Computed values

tetragonal Au2PdCr in P4/mmm | r2SCAN | unit cell dimension a 4.015 angstrom | unit cell dimension c 4.014 angstrom | ρ 14.18 g/cc | average nearest-neighbor distance 2.839 angstrom | average distance d_avg from Au to the 12 nearest atoms 2.839 angstrom
orthorhombic AlInCu2O4 in Imm2, Mg on the Al site, 1 in 4 | r2SCAN | unit cell dimension a 3.100 angstrom | unit cell dimension b 22.77 angstrom | unit cell dimension c 5.415 angstrom | mean dopant-site bond length (CN = 6) 2.093 angstrom | atomic volume change ΔΩ/Ω_0 1.567 %
monoclinic Al3Sc4N7 in C2/m, Cd on the Al site (site 1 of 2), 1 in 9 | r2SCAN | unit cell dimension a 13.57 angstrom | unit cell dimension b 3.070 angstrom | unit cell dimension c 7.496 angstrom | mean dopant-site bond length (CN = 6) 2.291 angstrom | atomic volume change ΔΩ/Ω_0 2.152 %
orthorhombic AlGa2Au3 in Pmmn | r2SCAN | unit cell dimension a 3.740 angstrom | unit cell dimension b 10.60 angstrom | unit cell dimension c 5.240 angstrom | ρ 12.11 g/cc | average nearest-neighbor distance 2.576 angstrom | smallest interatomic separation 2.553 angstrom
AlTa2C MAX phase in P6_3/mmc, Si on the C site, 1 in 8 | r2SCAN | unit cell dimension a 3.117 angstrom | unit cell dimension c 13.96 angstrom | mean dopant-site bond length (CN = 6) 2.338 angstrom | atomic volume change ΔΩ/Ω_0 2.951 %
monoclinic AlHgAu2Sc4 in C2/m | r2SCAN | unit cell dimension a 8.297 angstrom | unit cell dimension b 4.802 angstrom | unit cell dimension c 8.492 angstrom | ρ 8.317 g/cc | average nearest-neighbor distance 2.862 angstrom | average distance d_avg from Au to the 14 nearest atoms 3.168 angstrom
tetragonal Ni4S in P-42_1c | r2SCAN | unit cell dimension a 4.647 angstrom | unit cell dimension c 5.045 angstrom | ρ 8.135 g/cc | average nearest-neighbor distance 2.168 angstrom | smallest interatomic separation 2.168 angstrom
Pt12GaSn3 in P4/mmm, Au substituting for Pt (site 2 of 5), 1 in 24 | r2SCAN | unit cell dimension a 4.017 angstrom | unit cell dimension c 15.91 angstrom | mean dopant-site bond length (CN = 12) 2.852 angstrom | atomic volume change ΔΩ/Ω_0 0.538 %